CdZn3Te4 (space group P-43m) was studied in G0W0@r2SCAN (with r2SCAN's spin-orbit coupling added), where its calculated direct bandgap Eg,dir (G0W0 with SOC) equals 2.00 eV and its calculated ΔEg (direct minus fundamental, SOC-corrected G0W0) equals 0.00 eV. Within G0W0@r2SCAN (with r2SCAN's spin-orbit coupling added), rhombohedral CsK2Au3Sb2 (space group R-3m, no. 166) is found to have a calculated direct bandgap Eg,dir (G0W0 with SOC) of 1.52 eV and a calculated ΔEg (direct minus fundamental, SOC-corrected G0W0) of 0.00 eV. Within G0W0@r2SCAN (with r2SCAN's spin-orbit coupling added), rhombohedral Ba2YBiO6 (space group R-3, no. 148) is found to have a calculated direct bandgap Eg,dir (G0W0 with SOC) of 4.34 eV and a calculated ΔEg (direct minus fundamental, SOC-corrected G0W0) of 0.00 eV. Within G0W0@r2SCAN (with r2SCAN's spin-orbit coupling added), tetragonal Ge2SiSe6 (space group I-42d, no. 122) is found to have a calculated direct bandgap Eg,dir (G0W0 with SOC) of 2.95 eV and a calculated ΔEg (direct minus fundamental, SOC-corrected G0W0) of 0.08 eV.